Calculated properties

InGaZnO4 (amorphous, low density, 5.53 g/cm³), O atom (bonded to 3 Ga and 1 Zn; 3.90 Å from the defect) at interstitial H (charge +1; as a hydroxyl; nearest metals Zn at 2.3 Å, Zn at 2.4 Å, In at 2.5 Å, Ga at 2.7 Å and Ga at 3.4 Å)
functional: HSE06 on r²SCAN geometries
remark: such values missed their lab check; a learned potential made the glass
¹⁷O quadrupolar coupling constant C_Q: 2.89 MHz